Simulation summary

Q: What does r2SCAN+U ΔSCF, scaled to measurement give for orthorhombic Ca2Al2SiO7 (P2_12_12_1)?
A: The estimated energy of the first Ce³⁺ 4f–5d absorption band is 3.48 eV.

Q: What does DFT (r2SCAN) give for tetragonal Sr3Ca4O5(O2)2 (I4/mmm)?
A: The formation energy per atom is -2.73 eV per atom.

Task: estimate the DFT (r2SCAN) result for rhombohedral Si4N5 (R-3).
Answer: ⟨γ⟩_Wulff 1.67 J m-2, fractional area of the dominant set of symmetry-equivalent faces on the Wulff polyhedron 73 %, flatness of the equilibrium crystal shape 1, elongation of the Wulff polyhedron 1.92, degree of sphericity of the equilibrium crystal habit 0.87 and 5 nm particle formation energy -0.976 eV per atom

Q: What does the study of a defect (r2SCAN+rVV10, against HSE06's band edges) give for nitrogen substituting for oxygen in tetragonal Ca3CdO4 (P4/mmm)?
A: The ΔEf of the defect at midgap under optimal growth conditions for its formation is 3.25 eV.

Task: estimate the G0W0 from r2SCAN, before the exciton result for monoclinic Ca9CdO10 (C2/m).
Answer: calculated fundamental gap from G0W0 without electron–hole interaction 5.49 eV

Q: What does DFT (r2SCAN) give for triclinic AuTi15O32 (P-1)?
A: The ρ is 4.69 g/cm³, the signed distance to the hull of all other phases (positive above) is 44 meV/atom and the E_coh is 6.51 eV per atom.

Task: estimate the DFT (r2SCAN) result for orthorhombic Cd3In3As2PSe3 (Pmm2).
Answer: ρ 5.40 g/cm³, signed distance to the hull of all other phases (positive above) 14 meV/atom and E_coh 2.82 eV per atom

Task: estimate the DFT (r2SCAN) result for orthorhombic Co5Ge (Cmme).
Answer: average volume per atom 11.3 Å^3/atom